BaNi2P2 [I4/mmm], +2.4% equibiaxial strain in (001) by r2SCAN (remark: without LO-TO splitting) → highest zone-center phonon 326 cm-1